DFT results

We ran one-shot HSE06 on r²SCAN+rVV10 orbitals and geometries on a vacuum-separated HfO$_2$ (111) slab containing 5 cation planes and constructed from the non-centrosymmetric orthorhombic structure (space group Pca2_1) (polar axis c, in-plane lattice relaxed, with areas as cut, with 1 × (OH⁻ added on the positive face and H⁺ added on the negative face) per 45 Å² cell) (remark: not checked against measurements; sensitive to the arrangement of H; the k-mesh can miss a band edge) and found that its bulk-based EA of the positively polarized surface is 1.15 eV and its χ (bulk CBM, P⁻ surface) is 1.11 eV.